According to r2SCAN+rVV10, C3H6N6O5 [P21/c] has a computed direct band gap of 2.26 eV.
At the DFT-r2SCAN level, Li3Pm2DySe6 [C2/m] shows a m_e*[010] of 0.42 m_0, a m_e* along a of 0.42 m_0 and an electron effective mass perpendicular to the ab plane of 0.52 m_0.
According to DFT-r2SCAN, Ca3B6O11(OH)2 [P-1] has an E_form of -2.70 eV/atom.
According to r2SCAN+rVV10, C10H8Br2CdCl2N2 [P21/c] has a dE_g/dP of -4.7 meV/GPa, a computed hydrostatic deformation potential of the gap (dE_g/dlnV) of 0.07 eV, a computed derivative of the smallest direct gap with respect to ln V of 1.58 eV and a modulus of hydrostatic compression of 15.3 GPa.
According to DFT-HSE06, BePuF5 [C2/c] has a computed band-gap energy of 3.86 eV.
At the r2SCAN+rVV10 level, (C8H12N2)(C2H2O4) [P-1] shows an average net Bader charge per C atom of 0.56 e, an average net Bader charge per H atom of 0.14 e, an average net Bader charge per O atom of -1.23 e and an average net Bader charge per N atom of -1.32 e.
At the DFT-r2SCAN level, CePtSnH2 [P63/mmc] shows a magnetic moment per atom of 0.19 μB/atom.
According to DFT-r2SCAN, BaNi2In [P63/mmc] has a magnitude of the Ni quadrupole coupling constant of 16.1 MHz, a frequency of the uppermost Ni NQR line of 8.03 MHz, a main component V_zz of the EFG tensor at In of 23.9 ×10²¹ V/m², an electric field gradient asymmetry η at the indium nucleus of 0.00, a magnitude of the In quadrupole coupling constant of 446 MHz and a frequency of the uppermost In NQR line of 74.4 MHz.
At the DFT-r2SCAN level, Rh5ZnGa6 [Immm] shows an average Bader volume of Rh of 16.8 Å³, an average Bader volume of Zn of 11.8 Å³ and an average Bader volume of Ga of 11.8 Å³.
According to r2SCAN+U shifted to the HSE06 gap, PbMn2O6 [P-31m] has an index of refraction at 589 nm for light polarized perpendicular to the c-axis of 2.94 and an index of refraction for c-polarized light (589 nm) of 2.80.
At the DFT-r2SCAN level, CaZrTi2O7 [C2] shows a shear modulus of 37.3 GPa, an elastic modulus of 102 GPa, a Poisson ratio of 0.36, a mass per unit volume of 3.64 g cm⁻³, a modulus of hydrostatic compression of 117 GPa and a universal anisotropic index of 1.1.
According to DFT-r2SCAN, hcp gold [P63/mmc] has a volume-specific absorption cross-section σ_abs/V of a small sphere in H₂O (400–700 nm) of 31 μm²/μm³ and a volume-specific absorption cross-section σ_abs/V of a small sphere in H₂O (700–1350 nm) of 0.89 μm²/μm³.